Simulation summary

MgCdZn₂Se₄ in I4̄2m, no. 121 was studied in DFT-r2SCAN, where its cell volume per atom equals 25.0 Å³/atom.